* O vacancy with 2 added H atoms near the amorphous HfO$_2$/amorphous Al$_2$O$_3$ interface, within non-crystalline Al$_2$O$_3$, 0.1 Å from interface no. 1: HSE06 (remark: one site in one model; this method missed its lab check) isotropic Al-27 hyperfine coupling of the atom with the most spin (charge state +1) 786.2 MHz